DFT results

formula; space group; theory; average volume per atom [Å^3/atom]
CaLaFeVO6; Pc, #7; DFT (r2SCAN); 11